Computed values

## InAu5 [R32, No. 155]
DFT (PBEsol) results
lowest q = 0 optical phonon frequency ν_opt (minus sign if imaginary): 43.56 cm^-1

## NbPt2Al3 [P4/mmm]
DFT (PBEsol) results
lowest q = 0 optical phonon frequency ν_opt (minus sign if imaginary): 53.97 cm^-1

## Au2BaSi [P63/mmc, No. 194]
MACE-MPA-0 (machine-learned potential) results
lowest q = 0 optical phonon frequency ν_opt (minus sign if imaginary): -63.84 cm^-1

## Co7Rh5 [P3m1, No. 156]
MACE-MPA-0 (machine-learned potential) results
lowest q = 0 optical phonon frequency ν_opt (minus sign if imaginary): 36.13 cm^-1

## ordered SnS0.2Se1.8 [P3m1, No. 156]
rVV10 results
lowest q = 0 optical phonon frequency ν_opt (minus sign if imaginary): 13.49 cm^-1

## AgIn2PSe2 [I-4m2]
PET-OMat-S (machine-learned potential) results
lowest q = 0 optical phonon frequency ν_opt (minus sign if imaginary): 36.59 cm^-1

## Ta2CSeTe [P3m1, No. 156]
BEEF-vdW results
lowest q = 0 optical phonon frequency ν_opt (minus sign if imaginary): 84.67 cm^-1

## InZn2La [Pmma, No. 51]
PET-OMat-S (machine-learned potential) results
lowest q = 0 optical phonon frequency ν_opt (minus sign if imaginary): 44.62 cm^-1